RPBE ΔSCF on r2SCAN+rVV10 geometries gives an N atom (bonded to 2 C and Ta; one of 5 alike) of intact adsorbed Ta(NMe2)5 on Ru(0001), with a quarter layer of O in hcp hollows (2×2) (coverage 0.99 per nm²) (remark: its lab check passed, but had no case like this; the hole is probably overscreened in this small cell) a core-level N 1s binding energy (from the Fermi level, calibrated to one measured line) of 397.88 eV.